crystal & space group & system & method & remark & result \\
\hline
corundum (aluminum oxide) & - & germanium-carbon pair (GeAl–CO), charge +1, spin 1, about C1 symmetry, nucleus: O with 4 Al at 1.86 to 2.00 Å, 2.68 Å from the atom with the most spin & PBEsol on HSE06 geometries & - & ¹⁷O isotropic hyperfine coupling constant -10.9 MHz; ¹⁷O anisotropic HFCC A$_{aniso}$ (A∥ = A$_{iso}$ + 2A_aniso) -4.22 MHz; C$_{Q}$(¹⁷O) 2.05 MHz; Voronoi spin population of the atom 0.052 electrons \\
monoclinic hafnia & - & strontium-sulfur pair (SrHf–SO), charge -1, spin 1/2, on the O site with 3 Hf at a mean 2.08 Å, about C1 symmetry, nucleus: O with 3 Hf at 2.09 to 2.15 Å, 2.56 Å from the atom with the most spin & DD-PBE0 on HSE06 geometries & this charge is never the stable one & ¹⁷O isotropic hyperfine coupling constant -9.89 MHz; ¹⁷O anisotropic HFCC A$_{aniso}$ (A∥ = A$_{iso}$ + 2A_aniso) -6.28 MHz; Voronoi spin population of the atom 0.037 electrons \\
HZO (HfZrO$_{4}$) & Pc, monoclinic & vacancy-aluminum pair (VO–AlZr), polar orthorhombic phase, Hf and Zr in alternate (001) planes, charge 0, spin 1/2, on the O site with 2 Hf and 2 Zr at a mean 2.19 Å, about C1 symmetry, nucleus: O with 2 Hf at 2.06 to 2.07 Å and 1 Zr at 2.17 Å, 5.12 Å from the atom with the most spin & r²SCAN on HSE06 geometries & in a test radical the isotropic part was over 25% off the all-electron value & ¹⁷O isotropic hyperfine coupling constant -8.97 MHz; ¹⁷O anisotropic HFCC A$_{aniso}$ (A∥ = A$_{iso}$ + 2A_aniso) -1.97 MHz \\
monoclinic zirconium dioxide & P2$_{1}$/c, monoclinic & hafnium-carbon pair (HfZr–CO), charge +1, spin 1/2, on the O site with 3 Zr at a mean 2.09 Å, about C1 symmetry, nucleus: O with 3 Zr at 2.13 to 2.29 Å and 1 Hf at 2.14 Å, 2.68 Å from the atom with the most spin & DD-PBE0 on HSE06 geometries & - & ¹⁷O isotropic hyperfine coupling constant -6.13 MHz; ¹⁷O anisotropic HFCC A$_{aniso}$ (A∥ = A$_{iso}$ + 2A_aniso) -2.01 MHz; C$_{Q}$(¹⁷O) -0.84 MHz; Voronoi spin population of the atom 0.014 electrons \\
cubic magnesium oxide (MgO) & Fm$\bar{3}$m, cubic & nitrogen-lithium pair (NO–LiMg), charge -1, spin 1/2, about C4v symmetry, nucleus: O with 5 Mg at 2.04 to 2.08 Å and 1 Li at 2.17 Å, 3.03 Å from the atom with the most spin, mean of 4 alike & PBEsol on HSE06 geometries & - & ¹⁷O isotropic hyperfine coupling constant -3.38 MHz; ¹⁷O anisotropic HFCC A$_{aniso}$ (A∥ = A$_{iso}$ + 2A_aniso) -3.94 MHz; C$_{Q}$(¹⁷O) 0.41 MHz; Voronoi spin population of the atom 0.023 electrons \\
beta-gallium(III) oxide & C2/m, monoclinic & arsenic replacing gallium (AsGa), charge +1, spin 1/2, on the Ga site with 4 O at a mean 1.84 Å, about Cs symmetry, nucleus: O with 1 As at 1.92 Å and 3 Ga at 2.04 to 2.08 Å, 1.92 Å from the atom with the most spin & hybrid DFT (HSE06) & this charge is never the stable one & ¹⁷O isotropic hyperfine coupling constant -174 MHz; ¹⁷O anisotropic HFCC A$_{aniso}$ (A∥ = A$_{iso}$ + 2A_aniso) -40.4 MHz; C$_{Q}$(¹⁷O) -4.42 MHz; η 0.11; Voronoi spin population of the atom 0.239 electrons; l = 0 projected spin population in the atom's PAW sphere 0.020 electrons \\